[EAM (force field)] B20 PtAl [P213], +1.6% biaxial strain in the (111) plane, other dimensions held (remark: without LO-TO splitting): highest phonon wavenumber at q = 0 (without LO–TO splitting) = 297 cm^-1
[SevenNet-0 (machine-learned potential)] Ga2Si2O7 [C2/m] (remark: without LO-TO splitting): highest phonon wavenumber at q = 0 (without LO–TO splitting) = 1170 cm^-1
[HSE06] hexagonal AlHfTi6 [P-6m2], +0.5% (0001) biaxial strain (remark: without LO-TO splitting): highest phonon wavenumber at q = 0 (without LO–TO splitting) = 279 cm^-1
[PBEsol] tetragonal WNbVC3 [I4mm], ε_[100] = +1.5%, uniaxial (remark: without LO-TO splitting): highest phonon wavenumber at q = 0 (without LO–TO splitting) = 750 cm^-1
[SevenNet-l3i5 (machine-learned potential)] tetragonal Al2Sc2Y3N7 [I4/mmm] (remark: without LO-TO splitting): highest phonon wavenumber at q = 0 (without LO–TO splitting) = 801 cm^-1
[PBEsol] cubic InSn3O [Pm-3m] (remark: without LO-TO splitting): highest phonon wavenumber at q = 0 (without LO–TO splitting) = 91 cm^-1
[PBEsol] tetragonal CuAgSrGe2 [I-4m2] (remark: without LO-TO splitting): highest phonon wavenumber at q = 0 (without LO–TO splitting) = 214 cm^-1
[PET-OMat-S (machine-learned potential)] cubic Ru3Ti [Pm-3m], with the lattice vectors of TiCo3 (remark: without LO-TO splitting): highest phonon wavenumber at q = 0 (without LO–TO splitting) = 386 cm^-1
[HSE06] tetragonal SnRhIrTi [I-4m2] (remark: doubtful: differences from other cells or methods may come from unequal k-meshes, smearings or other settings; without LO-TO splitting): highest phonon wavenumber at q = 0 (without LO–TO splitting) = 267 cm^-1
[r²SCAN] Ca2Zn3Se4Te [Imm2] (remark: without LO-TO splitting): highest phonon wavenumber at q = 0 (without LO–TO splitting) = 275 cm^-1
[PET-MAD-S 1.6 (machine-learned potential)] rhombohedral CsClI6 [R-3m] (remark: without LO-TO splitting): highest phonon wavenumber at q = 0 (without LO–TO splitting) = 193 cm^-1
[PBEsol] tetragonal NiRu2W [P4/mmm], ε_[001] = -2%, uniaxial (remark: without LO-TO splitting): highest phonon wavenumber at q = 0 (without LO–TO splitting) = 239 cm^-1